an extra Br atom in amorphous Ti35Si22N43, mean over cells
functional: DFT (r2SCAN)
remark: not checked against measurements; a site's energy may be too low, if the glass itself settled; a saddle's energy may be too low, if the glass itself settled; a most stable site has a host atom moved to another place, and a lower one may have been missed; leaves out a cell with no converged saddle; a learned potential made the glass
ZPE contribution to the diffusion activation energy: 0.00 eV